{"formula": "rutile TiO2", "case": "(101) film clamped to the lattice of RhO2, space group P21/c", "xc": "r2SCAN+rVV10", "remark": "not checked against measurements", "share of O in the valence band edge": 0.97, "share of Ti in the conduction band edge": 0.96}
{"formula": "perovskite BaTiO₃ with 5 Ti replaced by Hf in a supercell of 8 formula units", "case": "one quasi-random cell, stress-free, space group Amm2", "xc": "r2SCAN+rVV10", "remark": "not checked against measurements", "share of O in the valence band edge": 0.99, "share of Ti in the conduction band edge": 0.81, "share of O in the conduction band edge": 0.10, "share of Hf in the conduction band edge": 0.07}
{"formula": "(110)-oriented TiO₂/GeO₂ superlattice in the rutile structure", "case": "1 and 3 cation planes in turn, stress-free, space group Pmmm", "xc": "r2SCAN+rVV10", "remark": "not checked against measurements", "share of O in the valence band edge": 1, "share of Ti in the conduction band edge": 0.65, "share of Ge in the conduction band edge": 0.21, "share of O in the conduction band edge": 0.14}
{"formula": "perovskite SrTiO₃ with 1 Sr replaced by La and 1 Ti by Al in a supercell of 4 formula units", "case": "lowest arrangement found, (001) film at +1% biaxial strain, space group P1", "xc": "r2SCAN+rVV10", "remark": "not checked against measurements; for one orientation of the dopants", "share of O in the valence band edge": 0.97, "share of Ti in the conduction band edge": 0.95}
{"formula": "(001)-oriented TiO₂/ZrO₂ superlattice in the rutile structure", "case": "1 and 3 cation planes in turn, stress-free, space group Cmmm", "xc": "r2SCAN+rVV10", "remark": "not checked against measurements", "share of O in the valence band edge": 1, "share of Ti in the conduction band edge": 0.75, "share of Zr in the conduction band edge": 0.19, "share of O in the conduction band edge": 0.06}
{"formula": "TiO₂ (anatase) with mixed substitutional and interstitial Sc doping (3 in place of Ti and 1 interstitial per 16 f.u.)", "case": "lowest arrangement found, stress-free, space group P1", "xc": "r2SCAN+rVV10", "remark": "not checked against measurements", "share of O in the valence band edge": 0.97, "share of Ti in the conduction band edge": 0.89, "share of O in the conduction band edge": 0.07}
{"formula": "Ca₄Hf₃O₁₀ (Ruddlesden-Popper)", "case": "stress-free, space group P21/c", "xc": "r2SCAN+rVV10", "remark": "not checked against measurements; the Ruddlesden-Popper cell can't hold tilts that may lower it", "share of O in the valence band edge": 0.94, "share of Hf in the conduction band edge": 0.78, "share of Ca in the conduction band edge": 0.15, "share of O in the conduction band edge": 0.07}
{"formula": "Sr₃Zr₂O₇ (Ruddlesden-Popper)", "case": "(001) film at -2% biaxial strain, space group Cmc21", "xc": "r2SCAN+rVV10", "remark": "not checked against measurements", "share of O in the valence band edge": 0.95, "share of Zr in the conduction band edge": 0.73, "share of Sr in the conduction band edge": 0.19, "share of O in the conduction band edge": 0.08}
{"formula": "rutile-type TiO₂ with 2 substitutional B on the Ti sublattice and 1 vacancy on the O sublattice per 8-formula-unit cell", "case": "lowest arrangement found, stress-free, space group P1", "xc": "r2SCAN+rVV10", "remark": "not checked against measurements; the rutile cell is probably only metastable", "share of O in the valence band edge": 0.97, "share of Ti in the conduction band edge": 0.95, "share of O in the conduction band edge": 0.05}
{"formula": "TiO₂ (anatase, 8 f.u.) with Ti partially replaced by 1 Ca and 2 Ta", "case": "lowest arrangement found, stress-free, space group P1", "xc": "r2SCAN+rVV10", "remark": "not checked against measurements", "share of O in the valence band edge": 0.97, "share of Ti in the conduction band edge": 0.88, "share of Ta in the conduction band edge": 0.08}
{"formula": "perovskite compound GdAlO₃", "case": "stress-free, space group Pnma", "xc": "r2SCAN+rVV10", "remark": "not checked against measurements; 4f levels left out", "share of O in the valence band edge": 0.91, "share of Gd in the valence band edge": 0.08, "share of Gd in the conduction band edge": 0.83, "share of O in the conduction band edge": 0.17}
{"formula": "rs-MgO (16-f.u. supercell, 2 Mg replaced with Be)", "case": "one quasi-random cell, (111) film at -2% biaxial strain, space group P1", "xc": "r2SCAN+rVV10", "remark": "not checked against measurements", "share of O in the valence band edge": 0.97, "share of O in the conduction band edge": 0.50, "share of Mg in the conduction band edge": 0.38, "share of Be in the conduction band edge": 0.12}